Computed values

Task: estimate the r2SCAN meta-GGA result for ScLa2Ge2 (#127).
Answer: cell parameter a 7.562 Å, cell parameter along the c axis 4.584 Å, crystallographic density D_x 5.930 g/cm^3, average nearest-neighbour interatomic distance 2.921 Å and minimum nearest-neighbour distance 2.679 Å

Task: estimate the MS1 result for the (11-20) surface of BaCaAu2As2 (P-3m1) (4.5 Å film).
Answer: valence band maximum below the vacuum level 3.59 eV